Calculated properties

tetragonal Zr5Cu4(101) surface (#139) | r2SCAN | specific surface energy: 1.95 J m⁻²
rhombohedral Y4Ni3ZrO14(0001) surface (#166), spin polarisation off | r2SCAN+U (remark: may be polar) | specific surface energy: 1.33 J m⁻²
orthorhombic HfTaP2(105) surface (#44) | r2SCAN | specific surface energy: 1.88 J m⁻²
orthorhombic NaTaO3(110) surface (#62) | r2SCAN | specific surface energy: 1.10 J m⁻²
NiSnO3 (R-3), (0001) surface | r2SCAN+U | specific surface energy: 1.00 J m⁻²
orthorhombic AlSi4C4N(130) surface (#36) | r2SCAN | specific surface energy: 2.68 J m⁻²
Mo2Tc (I4/mmm), (100) surface | r2SCAN+rVV10 | specific surface energy: 3.30 J m⁻²
rhombohedral SnPo(11-20) surface (#160) | r2SCAN+rVV10 | specific surface energy: 0.42 J m⁻²